Calculated properties

formula & system & method & shortest Ba–N bond length, q = 0 [angstrom] & distance of the Ba atom from the lattice site, charge 0 [angstrom] \\
\hline
hexagonal indium nitride & In-site Ba ($\mathrm{Ba_{In}}$) & r²SCAN & 2.49 & 0.27 \\